formula & symmetry & system & theory & remark & m$_{e}$* [m₀] & experiment \\
\hline
tetragonal ordered Hf$_{0.4}$Zr$_{0.6}$O$_{2}$ & I4/mmm & - & DFT (PBE) & - & 0.90 & - \\
Pb2SbTaO6 & Amm2 & - & DFT (PBEsol) & - & 0.62 & - \\
alpha-quartz BeF$_{2}$ & P3$_{1}$21 & +2.25% [11$\bar{2}$0]/[0001] shear strain & r2SCAN meta-GGA & - & 0.64 & - \\
W3MoS4Se4 & P3m1 & -3% biaxial strain in the (0001) plane & GFN1-xTB (tight binding) & - & 0.84 & - \\
hexagonal BN & - & - & GLLB-SC & - & 0.67 & - \\
GeSi13 & R3m & -1% biaxial strain in the (0001) plane & DFT (PBE) & - & 0.27 & - \\
monoclinic Ga$_{6}$PAs$_{5}$ & Cm & - & r²SCAN+D3(BJ) & - & 0.05 & - \\
rhombohedral MgPbSSe & R3m & - & DFT (PBEsol) & - & 0.27 & - \\
orthorhombic KLaHf$_{2}$O$_{6}$ & Pmm2 & - & vdW-DF-cx & - & 0.63 & - \\
orthorhombic ordered MoSe$_{1.5}$Te$_{0.5}$ & Imm2 & -1.5% isotropic strain within the (010) plane & DFT-LDA & doubtful & 0.52 & - \\
monoclinic CsLuS$_{2}$O$_{8}$ & C2/m & +1% isotropic strain within the (100) plane & r2SCAN meta-GGA & - & 0.55 & - \\
tetragonal ordered Ba$_{0.5}$Sr$_{0.5}$HfO$_{3}$ & P4/mmm & +1% isotropic strain within the (001) plane & revTPSS & - & 0.48 & - \\
MgO & Fm-3m & +3% uniaxial strain along [111], other dimensions held & WC & - & 0.33 & - \\
tetragonal ordered Sr$_{0.5}$Ca$_{0.5}$TiO$_{3}$ & I$\bar{4}$2m & - & r2SCAN meta-GGA & doubtful & 0.85 & - \\
CaMgCl4 & P4/mmm & - & DFT-LDA & doubtful & 0.41 & - \\
rhombohedral ZnSiN$_{2}$ & R$\bar{3}$m & +1.8% [0001]/[11$\bar{2}$0] shear strain & DFT (PBEsol) & - & 0.40 & - \\
trigonal GaAl$_{5}$P$_{3}$As$_{3}$ & P3m1 & - & r²SCAN+rVV10 & - & 0.33 & - \\
cubic CSiO$_{4}$ & F$\bar{4}$3m & - & PBEsol+U & - & 0.64 & - \\
SnSi5Ge6 & Pm & +1.6% uniaxial strain along [100] & DFT-LDA & doubtful: the gap is so narrow that the bands may be inverted & 0.14 & - \\
rhombohedral Al$_{2}$B$_{3}$N$_{5}$ & R3m & +1.5% [0001] uniaxial strain & DFT (PBE) & - & 0.46 & - \\
hexagonal ordered Ge$_{1.5}$Si$_{1.5}$N$_{4}$ & P$\bar{6}$ & - & DFT (PBEsol) & - & 0.36 & - \\
B-Ta2O5 & C2/c & - & r2SCAN meta-GGA & - & 1.98 & - \\
ZnHgS2 & P-4m2 & on the lattice of CdHgS2 & DFT (PBE) & - & 0.05 & - \\
sphalerite-type CdTe & - & +1.2% [110] uniaxial strain & r2SCAN meta-GGA & - & 0.09 & unstrained CdTe (F-43m): electron mass 0.11 m_e (density-of-states) \\
sinoite (Si$_{2}$N$_{2}$O) & - & +2.4% isotropic strain within the (010) plane & DFT (PBEsol) & - & 0.45 & - \\
orthorhombic ordered Sc$_{0.6}$Al$_{0.4}$N & Immm & - & DFT-LDA & doubtful & 0.33 & - \\
hexagonal ordered W$_{0.5}$Mo$_{0.5}$Se$_{2}$ & P$\bar{6}$m2 & +2.4% biaxial (0001) strain at constant perpendicular cell length & GLLB-SC & - & 0.71 & - \\
monoclinic ordered W$_{0.5}$Mo$_{0.5}$S$_{2}$ & C2/m & - & r²SCAN+rVV10 & doubtful & 0.56 & - \\
Sr2ZrO4 & Pbam & -1% biaxial strain in the (010) plane & DFT (PBE) & - & 0.73 & - \\
monoclinic GeSi$_{2}$N$_{4}$ & Pm & - & PBE+D3 & - & 0.44 & - \\
bütschliite K$_{2}$CaC$_{2}$O$_{6}$ & - & +3% biaxial (0001) strain at constant perpendicular cell length & PBEsol+D3 & - & 0.76 & - \\
W3MoS2Se6 & P3m1 & -2.4% uniaxial strain along [11-20] & rev-vdW-DF2 & doubtful & 0.50 & - \\